{"compound": "NbNiAl", "space_group": "Imma", "method": "r²SCAN", "resistivity–mean free path product along the worst axis [×10⁻¹⁶ Ω m²]": 23.6}
{"compound": "AgGa3Al12", "space_group": "P4/mmm", "method": "r²SCAN", "resistivity–mean free path product along the worst axis [×10⁻¹⁶ Ω m²]": 10.8}
{"compound": "MnNiSi", "space_group": "P21/m", "method": "r²SCAN", "resistivity–mean free path product along the worst axis [×10⁻¹⁶ Ω m²]": 33.2, "transport spin polarization Pt [%]": 55}
{"compound": "Sc3Rh2Au", "space_group": "P4/mmm", "method": "r²SCAN", "resistivity–mean free path product along the worst axis [×10⁻¹⁶ Ω m²]": 15.2}
{"compound": "Sc3IrIn3Si2", "space_group": "P-62m", "method": "r²SCAN", "resistivity–mean free path product along the worst axis [×10⁻¹⁶ Ω m²]": 35.1}
{"compound": "Ca2Ir2AlSn3", "space_group": "Cm", "method": "r²SCAN", "resistivity–mean free path product along the worst axis [×10⁻¹⁶ Ω m²]": 22.5}
{"compound": "CaBi2O5", "space_group": "Cmcm", "method": "r²SCAN", "resistivity–mean free path product along the worst axis [×10⁻¹⁶ Ω m²]": 371}
{"compound": "Ca3Pt2Bi3", "space_group": "Cmcm", "method": "r²SCAN+rVV10", "resistivity–mean free path product along the worst axis [×10⁻¹⁶ Ω m²]": 54.7}
{"compound": "La2Pd7Al12", "space_group": "P-6", "method": "r²SCAN", "resistivity–mean free path product along the worst axis [×10⁻¹⁶ Ω m²]": 59.4}
{"compound": "Ti2Zn5Ge", "space_group": "Pbam", "method": "r²SCAN", "resistivity–mean free path product along the worst axis [×10⁻¹⁶ Ω m²]": 20.4}
{"compound": "La3Rh4Ge4", "space_group": "Immm", "method": "r²SCAN", "resistivity–mean free path product along the worst axis [×10⁻¹⁶ Ω m²]": 50.9}
{"compound": "TiAg2", "space_group": "P4/nmm", "method": "r²SCAN", "resistivity–mean free path product along the worst axis [×10⁻¹⁶ Ω m²]": 13.4}
{"compound": "LaEuPd4Si4", "space_group": "P4/mmm", "method": "r²SCAN", "resistivity–mean free path product along the worst axis [×10⁻¹⁶ Ω m²]": 16.3}
{"compound": "LaMg7Ni5", "space_group": "Imm2", "method": "r²SCAN", "resistivity–mean free path product along the worst axis [×10⁻¹⁶ Ω m²]": 36.3}
{"compound": "Ca3Pd2Sn3", "space_group": "C2/m", "method": "r²SCAN", "resistivity–mean free path product along the worst axis [×10⁻¹⁶ Ω m²]": 24.0}
{"compound": "CoUS3", "space_group": "Pnma", "method": "r²SCAN", "resistivity–mean free path product along the worst axis [×10⁻¹⁶ Ω m²]": 158, "transport spin polarization Pt [%]": 100}
{"compound": "YPdAsO", "space_group": "P4/nmm", "method": "r²SCAN", "resistivity–mean free path product along the worst axis [×10⁻¹⁶ Ω m²]": 660}
{"compound": "Pd8InBi2", "space_group": "Immm", "method": "r²SCAN", "resistivity–mean free path product along the worst axis [×10⁻¹⁶ Ω m²]": 22.8}
{"compound": "K2CdTl3", "space_group": "Cm", "method": "r²SCAN", "resistivity–mean free path product along the worst axis [×10⁻¹⁶ Ω m²]": 66.9}
{"compound": "La2YRhAl3Si2", "space_group": "Amm2", "method": "r²SCAN", "resistivity–mean free path product along the worst axis [×10⁻¹⁶ Ω m²]": 39.8}
{"compound": "Ti6TaZn5", "space_group": "Immm", "method": "r²SCAN", "resistivity–mean free path product along the worst axis [×10⁻¹⁶ Ω m²]": 30.0}
{"compound": "FeNi2", "space_group": "Immm", "method": "r²SCAN", "resistivity–mean free path product along the worst axis [×10⁻¹⁶ Ω m²]": 11.0, "transport spin polarization Pt [%]": 56}
{"compound": "PdCu2Zn6", "space_group": "P-62m", "method": "r²SCAN", "resistivity–mean free path product along the worst axis [×10⁻¹⁶ Ω m²]": 10.7}
{"compound": "La2YTe3", "space_group": "Immm", "method": "r²SCAN+rVV10", "resistivity–mean free path product along the worst axis [×10⁻¹⁶ Ω m²]": 18.0}